| Compound | Symmetry | Case | Functional | Remark | Result |
|---|---|---|---|---|---|
| SrLaCu4Si4 | Cmmm | - | DFT (LDA) | doubtful | energy of mixing from SrCu2Si2 and LaCu2Si2 in the I4/mmm structure 1.281 meV/atom |
| tetragonal Al3Mn4Si | P4/mmm, #123 | +1.5% (001) biaxial strain | MACE-MPA-0 (machine-learned potential) | - | energy relative to the unstrained cell 1.110 meV/atom; mean in-plane stress, positive in tension 0.766 GPa |
| MgZrTeO6 | P312 | +3% biaxial strain in the (11-20) plane, other dimensions held | DD-RSH-CAM | - | calculated band gap 5.81 eV |
| tetragonal TiZn | P4/nmm, #129 | - | DFT-r2SCAN | - | resistivity times mean free path, ρλ (in the basal plane) 8.929 10⁻¹⁶ Ω m²; resistivity times mean free path, ρλ (along c) 22.32 10⁻¹⁶ Ω m² |